Formula  Symmetry  Theory  PDOS(E_F) of palladium 4d orbitals per eV per atom of Pd  PDOS(E_F) of germanium 4s orbitals per eV per atom of Ge  PDOS(E_F) of germanium 4p orbitals per eV per atom of Ge  PDOS(E_F) of arsenic 4s orbitals per eV per atom of As  PDOS(E_F) of arsenic 4p orbitals per eV per atom of As
AsGePd2  Pmc2_1  r2SCAN  0.30  0.12  0.36  0.10  0.43